Simulation summary

| Compound | Symmetry | Functional | Result |
|---|---|---|---|
| BaRh2In2 | P4/nmm | r2SCAN meta-GGA | N_5d(EF) of Ba in states/(eV·Ba atom) 0.33; N_4d(EF) of Rh in states/(eV·Rh atom) 0.40; N_5s(EF) of In in states/(eV·In atom) 0.067; N_5p(EF) of In in states/(eV·In atom) 0.40 |
| ScPd₃ | P6₃/mmc | r2SCAN meta-GGA | N_3d(EF) of Sc in states/(eV·Sc atom) 0.35; N_4d(EF) of Pd in states/(eV·Pd atom) 0.11 |
| MnIr₂Zn | Fm3̄m | r2SCAN meta-GGA | N_3d(EF) of Mn in states/(eV·Mn atom) 0.55; N_5d(EF) of Ir in states/(eV·Ir atom) 0.66; N_3d(EF) of Zn in states/(eV·Zn atom) 0.022 |
| Y₂ScIn₃ | P4/mmm | r2SCAN meta-GGA | N_4d(EF) of Y in states/(eV·Y atom) 0.69; N_3d(EF) of Sc in states/(eV·Sc atom) 0.88; N_5s(EF) of In in states/(eV·In atom) 0.059; N_5p(EF) of In in states/(eV·In atom) 0.18 |
| TiPt3Zn2 | P-3m1 | r2SCAN meta-GGA | N_3d(EF) of Ti in states/(eV·Ti atom) 1.06; N_5d(EF) of Pt in states/(eV·Pt atom) 0.39; N_3d(EF) of Zn in states/(eV·Zn atom) 0.008 |
| SrCoSi | P4/nmm | r2SCAN+rVV10 | N_4d(EF) of Sr in states/(eV·Sr atom) 0.58; N_3d(EF) of Co in states/(eV·Co atom) 0.42; N_3p(EF) of Si in states/(eV·Si atom) 0.22 |
| Cr2Pd9In | P4/mmm | r2SCAN meta-GGA | N_3d(EF) of Cr in states/(eV·Cr atom) 1.47; N_4d(EF) of Pd in states/(eV·Pd atom) 0.94; N_5s(EF) of In in states/(eV·In atom) 0.12; N_5p(EF) of In in states/(eV·In atom) 0.16 |
| La2Ni4IrSn3 | P-4m2 | r2SCAN meta-GGA | N_5d(EF) of La in states/(eV·La atom) 0.64; N_4f(EF) of La in states/(eV·La atom) 0.080; N_3d(EF) of Ni in states/(eV·Ni atom) 0.84; N_5d(EF) of Ir in states/(eV·Ir atom) 1.45; N_5s(EF) of Sn in states/(eV·Sn atom) 0.054; N_5p(EF) of Sn in states/(eV·Sn atom) 0.44 |
| CeCo4B4-type HoRh₄B₄ | - | r2SCAN meta-GGA | N_5d(EF) of Ho in states/(eV·Ho atom) 0.56; N_4d(EF) of Rh in states/(eV·Rh atom) 0.55; N_2p(EF) of B in states/(eV·B atom) 0.27 |
| Ba₂Sr₂Ag₃ | C2/m | r2SCAN meta-GGA | N_5d(EF) of Ba in states/(eV·Ba atom) 0.90; N_4d(EF) of Sr in states/(eV·Sr atom) 0.71; N_4d(EF) of Ag in states/(eV·Ag atom) 0.021 |
| Cu₂TiIn | P6₃/mmc | r2SCAN meta-GGA | N_3d(EF) of Cu in states/(eV·Cu atom) 0.080; N_3d(EF) of Ti in states/(eV·Ti atom) 1.08; N_5s(EF) of In in states/(eV·In atom) 0.013; N_5p(EF) of In in states/(eV·In atom) 0.26 |
| HfZrTiNi₃PdAs₄ | Pm | r2SCAN meta-GGA | N_4p(EF) of As in states/(eV·As atom) 0.065 |